DFT results

HfZrIr2Sb2 (P-42m)
functional: HSE06 hybrid DFT
calculated band gap: 0.0 eV